Calculated properties

An O atom (bonded to 2 Ga and 1 Zn; 2.41 Å from the defect) at interstitial H (charge +1; as a hydroxyl; nearest metals Ga at 2.6 Å, Zn at 2.7 Å, In at 2.7 Å, In at 3.0 Å and In at 3.0 Å) in amorphous InGaZnO4 generated with a cooling rate of 270 K/ps was studied in LAK on r2SCAN geometries (remark: such values missed their lab check; a learned potential made the glass; includes a lasting rearrangement of the glass), where its quadrupole coupling C_Q of ¹⁷O equals 4.81 MHz.
Within r²SCAN, the Σ5 (740)/(810)[001] asymmetric tilt grain boundary in diamond-cubic Si is found to have a radius of the largest interstitial hole, to the nearest nucleus of 2.55 Å.
Within ωB97M-V//PBE0-D3(BJ), the gas-phase reaction [InH2(OMe)]2 → 2 InH2(OMe) (remark: not checked against measurements) is found to have a dissociation enthalpy at 298 K of 207.8 kJ/mol, a Gibbs energy of reaction at 298 K and 1 bar of 153 kJ/mol, a Gibbs energy of reaction at 500 K and 1 bar of 114 kJ/mol and a Gibbs energy of reaction at 700 K and 1 bar of 76 kJ/mol.
The reaction [C2H3O2]* + Ru(chd)(CO)3 → [C2H3O2]Ru(chd)(CO)2* + CO (Ru(chd)(CO)3 = tricarbonyl(1,3-cyclohexadiene)ruthenium) at a full inhibitor layer of acetic acid (bound by AcOH → C2H3O2* + ½ H2; 5.6 per nm²), less one molecule per cell, on clean (100)-oriented TiN surface (surface cell area 1.78 nm², p = 10 Pa) was studied in transition-state theory on optB88-vdW//r2SCAN+rVV10 (remark: not checked against measurements; from a constrained structure, not a true saddle; its electronic state is in doubt; with estimated vibrations), where its log10 of the rate constant of the reaction from the adsorbed state in s⁻¹ (250 °C) equals -19.9.
Within PW6B95-D3(BJ)//ωB97X-D3(BJ), the gas-phase protolysis CoCp(CO)2 + HI → CoI(CO)2 + CpH (remark: the same calculation in ωB97M-V missed its lab check on transition metals' reaction enthalpies) is found to have a reaction enthalpy at 298 K of 14.9 kJ/mol.
an O vacancy holding one H in amorphous In-Zn oxide (In:Zn = 1:2) (n-type limit (EF at the CBM), references ½O2 and ½H2) was studied in r²SCAN (remark: a learned potential made the glass; not checked against measurements), where its standard deviation over sites of the formation energy (charge +1) equals 0.28 eV.
The reaction O-H* + SiMe2(NMe2)2 → O-SiMe2(NMe2)* + HNMe2 (SiMe2(NMe2)2 = bis(dimethylamino)dimethylsilane) on β-Si3N4(0001) surface with OH and NH densities of 6.0 and 6.0 nm⁻², respectively (A = 1.50 nm² per cell) was studied in ωB97M-V//r2SCAN+rVV10 (remark: r2SCAN+rVV10 missed its lab check on barriers; a lower path may exist; the slab has a lower form), where its activation barrier (from the adsorbed state) equals 0.66 eV and its transition-state energy (relative to the separated reactants) equals -0.29 eV.
the reaction Nb(NH2)3⁺(g) → Nb(NH2)2(g) + NH2⁺(g) was studied in ωB97M-V//ωB97X-D3(BJ) (remark: not checked against measurements), where its dissociation energy at 0 K equals 9.24 eV.
Within r2SCAN+rVV10, the reaction Mg* + 2 F* + Al(CH3)3(g) → Mg vacancy + MgF(CH3)(g) + AlF(CH3)2(g) at a top Mg atom (originally bonded to 5 F) on MgF2(110) facet (surface area of 1.58 nm² per cell) (remark: this method missed its lab check on which materials etch) is found to have an overall reaction energy per atom removed of 6.09 eV.
zincblende Al0.83Sc0.17N with 16.7% La cation substitution (zero stress, one Al32Sc8La8N48 special quasirandom structure (SQS)) was studied in HSE06 on r2SCAN+rVV10 geometries (remark: this method missed its lab check), where its calculated band gap (counting any defect levels) equals 3.2 eV.
One impact of a neutral 15 eV He atom on bare W(100) (incident along the normal, on a line that passes 1.46 Å from W at the top and 1.59 Å from W at the top, slab at 0 K, at the moment of the greatest force on the projectile) was studied in r2SCAN+rVV10 on r2SCAN geometries (remark: not checked against measurements; one trajectory, not a mean), where its potential energy (relative to the slab at rest and the projectile far away) equals 13.19 eV.
Within HSE06 on r2SCAN geometries, a Zn atom (bonded to 4 O; 3.89 Å from the defect) at an O vacancy holding one H (charge -1; as H on metal; the missing O was bonded to 1 In, 1 Ga and 1 Zn; nearest metals Zn at 1.5 Å, Ga at 1.6 Å, In at 2.4 Å, Ga at 3.1 Å and Zn at 3.3 Å) in amorphous In-Ga-Zn oxide (In:Ga:Zn = 1:3:2) (remark: such values missed their lab check; a learned potential made the glass; the structure isn't a minimum in HSE06; metals trap two of the electrons, and in HSE06 such forms are almost never as stable as charge +1) is found to have a quadrupole coupling C_Q of ⁶⁷Zn of 20.4 MHz.
The Si vacancy at the Si core of the Frank partial of vacancy type in silicon carbide (No. 186) (4H polytype, b = 1/4[0001], line direction ⟨11-20⟩, fault plane (0001), lowest-energy core found, one defect every 12.3 Å along the line) was studied in r²SCAN (remark: this method missed its lab check in Si; a neighbour fills the vacancy at the core or in the bulk), where its binding energy to the dislocation (positive if they attract, Fermi level 0.57 eV above the valence band) equals 3.50 eV and its binding energy to the dislocation (positive if they attract, Fermi level 1.74 eV above the valence band) equals 3.62 eV.
Interstitial chlorine diffusion in IrAl (No. 221) (exposed to HCl and H2 at 1 bar each, extrapolated from infinite dilution, ignoring compound formation) was studied in r2SCAN + harmonic transition-state theory (remark: not checked against measurements; the real crystal is probably full of vacancies, unlike this ideal one; the small cell strains the interstitial, raising its energy; the small cell strains the saddle, raising its energy), where its log10 of the permeability in atoms/(m s) (100 °C) equals -119.9, its log10 of the permeability in atoms/(m s) (400 °C) equals -58.8 and its log10 of the permeability in atoms/(m s) (800 °C) equals -30.4.
Within PBE0-D3(BJ)//ωB97X-D3(BJ), the protolytic elimination of HCl from RuCl4 + CH3OH to form Ru(CH3O)Cl3 in the gas phase (remark: the same calculation in ωB97M-V missed its lab check on transition metals' reaction enthalpies; a ground state's spin is unsure) is found to have a reaction enthalpy at 298 K of 23.3 kJ/mol.
Within rev-vdW-DF2, the band of the bend of OH bonded to two Al (mixed with the bend of CH bonded to two C and Hf; the 2nd highest in wavenumber of 4 such; 2 modes per cell) at the reacting site after the step O-H* + Hf(MeCp)2Me(OMe) → O-Hf(MeCp)2(OMe)* + CH4 on α-Al2O3(0001) (hydroxylated, bridging OH: 15.3 nm⁻²) (in-plane cell area of 1.4 nm²) (remark: not checked against measurements; the product may have lower forms) is found to have an infrared intensity (per cell, field normal to the surface) of 57 km/mol.
TiN(001)/m-HfO2(010)/TiN(001) stack with 3.7 excess O nm⁻² and an interstitial H (interface 1, 2.2 Å from the electrode's surface plane, 9.4×10¹³ /cm²) was studied in GGA-PBEsol (remark: one site in one model; only its sign was checked against measurements), where its shift of the electron barrier (positive if the effective work function rises) equals 0.02 eV.
A zirconium-on-aluminum substitution (Zr_{Al}) in wurtzite aluminum nitride was studied in r2SCAN with HSE06 band edges (remark: less sure for a partly filled d or f shell; the host's gap may be too narrow; this method missed its lab check), where its transition level above valence band (+1/0) equals 4.71 eV, its transition level below conduction band (+1/0) equals 0.89 eV, its transition level above valence band (0/-1) equals 5.27 eV and its transition level below conduction band (0/-1) equals 0.33 eV.
Within ωB97M-V//ωB97X-D3(BJ), the reaction Sn(SH)4(g) → Sn(SH)3(g) + SH(g) (remark: not checked against measurements) is found to have a bond dissociation energy at 0 K of 2.89 eV.
A C atom (in C5H13O2Si; bonded to 3 H and O; one of 2 alike) of the adsorbed product of the step O-H* + Si(nPr)(OMe)3 → O-Si(nPr)(OMe)2* + MeOH on a-SiO2 (4.1 OH/nm²) (adsorbed at a surface density of 0.69 × 10¹⁴ per cm²) was studied in PBEsol ΔSCF on r2SCAN+rVV10 geometries (remark: not checked against measurements; one small patch, and a learned potential made the glass; the surface is metastable, as it has a lower form; the product may have lower forms), where its core-level C 1s binding-energy shift (relative to C bonded to 3 H and O in gaseous Si(nPr)(OMe)3) equals 0.19 eV.
Within scalar-relativistic PBE0, an isolated neutral Ti–Ni atom pair (lowest potential curve found, separated-atom asymptote set to zero) (remark: not checked against measurements) is found to have an interaction energy (1.1 Å apart) of 34.96 eV, an interaction energy (1.2 Å apart) of 19.64 eV, an interaction energy (1.3 Å apart) of 10.55 eV, an interaction energy (1.4 Å apart) of 5.280 eV, an interaction energy (1.5 Å apart) of 2.264 eV and an interaction energy (1.6 Å apart) of 0.538 eV.
Within PBE0-D3(BJ)//ωB97X-D3(BJ), electron-impact ion-pair formation from gas-phase MnCl(CO)4 giving Mn(CO)4⁺ and Cl⁻ (remark: not checked against measurements; a ground state's spin is unsure) is found to have a thermochemical threshold energy at 0 K of 7.25 eV.
Vacancy-mediated migration of ruthenium in tantalum hemicarbide (No. 164) (at a Ta lattice site with a paired Ta vacancy, rich limits bounded by the pure elements or by spontaneously forming vacancies, no competing compounds included) was studied in PBEsol on r2SCAN geometries (remark: the same calculation in r2SCAN missed its lab check; a structure wasn't relaxed in its final electronic state; diffusion in real samples may be far faster), where its activation energy of diffusion with equilibrium vacancies (Ta-rich) equals 8.20 eV and its activation energy of diffusion with equilibrium vacancies (C-rich) equals 7.20 eV.
A Si atom (bonded to 3 O at 1.62 to 1.64 Å and 1 In at 2.65 Å; 1.3 Å from the defect's centre; 1.2 Å into the amorphous SiO2 from the interface) at an O vacancy (charge 0; 0.4 Å into the amorphous SiO2 from the interface) in a stack of bilayer model 2 of a-SiO2 on top of a-InGaZnO4 was studied in PBEsol ΔSCF on HSE06 geometries (remark: atoms' shifts narrowly missed their lab check; one small model of the interface; includes a wider rearrangement of the stack; the frozen core made Si's shifts 12% too large in test molecules), where its core-level Si 2p binding-energy shift (relative to the mean line inside the amorphous SiO2 without the defect) equals -0.98 eV, its initial-state part of the Si 2p shift (relative to the mean line inside the amorphous SiO2 without the defect) equals -0.01 eV and its final-state (screening) part of the Si 2p shift (relative to the mean line inside the amorphous SiO2 without the defect) equals -0.97 eV.